Computed values

RhGa₇Sc₈F₄₈ in R-3, no spin
functional: r²SCAN+U
ρ: 3.63 g/cm³

Co3Ir in Pm-3m
functional: r²SCAN
ρ: 12.71 g/cm³
energy relative to competing phases: 18 meV per atom
cohesive energy (E_coh): 5.31 eV atom⁻¹
DOS at EF: 0.80 per eV per atom